Calculated properties

| Crystal | Case | Functional | Remark | Share of the named motion in the band [%] |
|---|---|---|---|---|
| hydroxylated α-cristobalite SiO2(101) (single silanols, 4.9 OH/nm²) | band of the bend of OH bonded to Si (mixed with the Si-O stretch of OH bonded to Si; 2 modes per cell) at the reacting site after the step O-HfI3* + H2O → O-HfI2(OH)* + HI (earlier: HfI4 binds at O-H and loses I as HI), supercell cross-section 1.6 nm² | r²SCAN+rVV10 | the product may have lower forms | 63 |